* K3AuTe (Cmcm): r2SCAN+rVV10 formation energy from the elements -0.78 eV/atom